Calculated properties

PbHgSeTe (R3m); AM05 (remark: doubtful); density of electronic states g(E) within roughly 0.2 eV on either side of the Fermi level: 0.172 states/eV per atom
Zn3As2 (Pn-3m); PBEsol; density of electronic states g(E) within roughly 0.2 eV on either side of the Fermi level: 0.189 states/eV per atom
HgS (P3121), P = 1 GPa; LAK; density of electronic states g(E) within roughly 0.2 eV on either side of the Fermi level: 0.237 states/eV per atom
Pt2Pd3Ge2Sn3 (P3m1); r2SCAN; density of electronic states g(E) within roughly 0.2 eV on either side of the Fermi level: 0.448 states/eV per atom
Ta2ZrC3 (Immm), at the lattice parameters of Ta2TiC3; r2SCAN; density of electronic states g(E) within roughly 0.2 eV on either side of the Fermi level: 0.256 states/eV per atom
Heusler LuCu2In (Fm-3m), P = 15 GPa; PBEsol; density of electronic states g(E) within roughly 0.2 eV on either side of the Fermi level: 0.296 states/eV per atom; average vF: 7.087 10⁵ m/s
HgZnAsBr (R3m), at the lattice parameters of CdZnAsBr; PBEsol; density of electronic states g(E) within roughly 0.2 eV on either side of the Fermi level: 0.138 states/eV per atom
Ti4Ir5Ni (P4/mmm); RPBE (remark: doubtful); density of electronic states g(E) within roughly 0.2 eV on either side of the Fermi level: 0.904 states/eV per atom; maximum site-projected spin moment: 0.139 μ_B
FeAg (R-3m), -0.8% biaxial strain in the (10-10) plane; WC; density of electronic states g(E) within roughly 0.2 eV on either side of the Fermi level: 0.926 states/eV per atom; average vF: 3.780 10⁵ m/s; spin polarization near EF: -68.13 %; maximum site-projected spin moment: 2.886 μ_B
Si3CGe2 (P3m1); LDA (remark: doubtful); density of electronic states g(E) within roughly 0.2 eV on either side of the Fermi level: 0.138 states/eV per atom
PbGe3 (C2/m); PBE; density of electronic states g(E) within roughly 0.2 eV on either side of the Fermi level: 0.151 states/eV per atom; Voigt–Reuss–Hill shear modulus: 24.46 GPa; Hill-averaged Young's modulus: 62.03 GPa; ν_VRH: 0.268; isotropic aggregate VP: 3.540 km/s; transverse elastic wave velocity in the polycrystal: 1.993 km/s
FeNiB2 (Pmn21), +1.5% axial strain along [100] at fixed cross-section; LDA (remark: doubtful); density of electronic states g(E) within roughly 0.2 eV on either side of the Fermi level: 0.348 states/eV per atom